Mg4TeSe3 [R3m], neutral vacant selenium site (site 1 of 3), (0001) biaxial strain ε = -3% (indexed on the ordered crystal's axes), 32 atoms per cell, elemental reference states by PET-OMAD-S+D3(BJ) (machine-learned potential) → formation enthalpy 4.0 eV
GeSi3 [P3m1], Ga substituting for Si (site 9 of 9), 11.1% Ga by GFN1-xTB (tight binding) → calculated E_LUMO − E_HOMO 0.000 eV
PtCoGeSi [P2_1] by revPBE → mean density of states in a window of roughly ±0.2 eV centred on EF 0.377 states/eV per atom
CuPt-ordered Ga2PAs, (11-20) surface plane, 6.0 Å thick layer by PBE+D3 → electron affinity χ 4.8 eV
GeSi2N4 [Cc], neutral antisite germanium on the silicon sublattice (site 2 of 2), periodic cell with 28 atoms by HSE06@PBE → calculated width of the largest electronic gap close to EF 4.848 eV, calculated E_LUMO − E_HOMO 4.848 eV
Al2AsN [P4/mmm] by PET-OMAD-S (machine-learned potential) → energy of mixing ΔE_mix (reference states: AlN and AlAs, both in space group Fm-3m) 825.1 meV per atom
MnP-type palladium monosilicide [Pnma] by LDA → mean density of states in a window of roughly ±0.2 eV centred on EF 0.269 states/eV per atom
Cu2Ni2Co [I4/mmm], (110) surface plane, 7.0 Å thick layer by optB88-vdW → vacuum work function 4.7 eV
In3TlCs4I8 [P-3m1] by PBE → directionally averaged hole effective mass (harmonic mean) 1.553 mₑ, energy of mixing ΔE_mix (reference states: CsTlI2 and CsInI2, both in space group P-3m1) 0.055 meV per atom, shear modulus (VRH average) 4.32 GPa, Young's modulus E in the Hill approximation 11.59 GPa, elastic stiffness coefficient c11 15.22 GPa, elastic stiffness coefficient c12 10.47 GPa
AlInN2, (11-20) slab, thickness: approx. 8 Å, indexing: ordered cell, substitution: Y for outermost In by HSE06 → calculated lowest direct bandgap 2.410 eV
In2BaSiGe [I4mm], (100) surface plane, 9.2 Å thick layer by PET-OMat-S (machine-learned potential) → specific surface energy 0.4 J/m²
As4S3Se3 [Cm], two-dimensional (2D) nanosheet, thickness of 2 layers by LDA (remark: doubtful) → electron affinity χ 4.5 eV